With DFT-HSE06, we obtain for scandium replacing lutetium in LuCo₃B₂ [P6/mmm] (1 in every 6 substituted) a near-Fermi-level density of states (DOS, window half-width ≈ 0.4 eV) of 0.246 states/eV per atom.
With DFT-PBEsol, we obtain for Zr₁₀Ti₂PdIn₃ [P4mm] (middle pair) a near-Fermi-level density of states (DOS, window half-width ≈ 0.4 eV) of 1.103 states/eV per atom and an energy of the pair relative to the two isolated defects of -0.239 eV.
Calculations on selenium replacing phosphorus in Sc₂HfP₂ [P4/mbm] (1 in every 16 substituted) with TASK yield a near-Fermi-level density of states (DOS, window half-width ≈ 0.4 eV) of 0.596 states/eV per atom.
Calculations on a neutral scandium vacancy (site 2 of 2) in ScAuSi [P6̄m2] (cell size N_atoms = 24) with DFT-PBEsol (remark: doubtful: the average over energy may be far from the value at the Fermi level itself, and can even change the other way) yield a near-Fermi-level density of states (DOS, window half-width ≈ 0.4 eV) of 0.377 states/eV per atom.